| Formula | Symmetry | Case | Functional | Remark | Result |
|---|---|---|---|---|---|
| cubic AgAl<sub>5</sub>S<sub>8</sub> | F-43m, cubic | - | r2SCAN meta-GGA | - | volume per atom 18.5 Å³ per atom |
| carbon in Ga<sub>32</sub>In<sub>4</sub>N<sub>36</sub> | - | - | VASP (PBE+U) | - | defect energy level relative to the valence band maximum 0.7991 eV; hole capture barrier ΔE<sub>b</sub> 0.127 eV; log10(c<sub>p</sub>) -5.92 cm³/s; electron radiative capture coefficient 0.480 10⁻¹³ cm³/s |
| rhombohedral SrPbSe<sub>2</sub> | R-3m, rhombohedral | point defect H<sub>i</sub> | the study of a defect (r²SCAN+rVV10, against HSE06's band edges) | - | E<sub>f</sub>(defect) at E<sub>F</sub> = (E<sub>V</sub> + E<sub>C</sub>)/2 for the most favorable chemical potentials 1.89 eV; H⁺ interstitial formation energy at the valence band edge 0.84 eV |
| H in Mo containing 150 ppm Sc at 95 °C | - | - | PBE with harmonic solubility and trapping | - | decimal logarithm of the effective Sieverts solubility in mol·m⁻³·Pa^(−1/2) -7.99 |
| orthorhombic LiCu<sub>2</sub>I<sub>3</sub> | Cmc2<sub>1</sub>, orthorhombic | point defect H<sub>i</sub> | the study of a defect (r²SCAN+rVV10, against HSE06's band edges) | - | E<sub>f</sub>(defect) at E<sub>F</sub> = (E<sub>V</sub> + E<sub>C</sub>)/2 for the most favorable chemical potentials 1.08 eV |
| TiPt2Au | P4/nmm | (001) surface | r2SCAN meta-GGA | - | work function Φ 4.38 eV |
| orthorhombic CaZr<sub>4</sub>Pt<sub>3</sub> | Cmcm, orthorhombic | - | a learned potential, which relaxed it where DFT didn't | - | average atomic volume at the MLIP-relaxed geometry 20.17 Å³ per atom; MLIP formation energy of the MLIP-relaxed structure -0.751 eV atom⁻¹; MLIP E<sub>hull</sub> (MLIP-relaxed structure) 98 meV per atom |
| tetragonal BaLaBi | I4/mmm, tetragonal | - | DFT (PBE) | - | magnetic moment 0.00 μ_B/atom |
| trigonal Sc<sub>2</sub>O<sub>2</sub>Te | P-3m1, trigonal | - | r2SCAN meta-GGA | - | volume per atom 15.9 Å³ per atom |
| LaYCoRu3 | P-3m1 | no spin | DFT (PBE) | - | calculated density 9.14 g/cc; E<sub>coh</sub> 5.78 eV atom⁻¹; Fermi-level density of states 0.99 per eV per atom |
| Ra2ScGaO5 | Imma | - | r2SCAN meta-GGA | - | volume per atom 16.0 Å³ per atom |
| 4H-SiC with aluminum and nitrogen doping concentrations of 10^20.5 and 10^20 cm^-3, respectively, grown at 1725 °C, an anion share of 0.9 and a hydrogen pressure of 10^−1 bar | - | - | VASP (PBEsol with hybrid band edges) | hydrogen from H2 or its compound with the anion, whichever gives it the lower chemical potential | base-10 logarithm of the hole concentration per cm³ 17.03; acceptor level measured from the valence-band edge 0.354 eV; chemical potential excess over saturation 0.437 eV |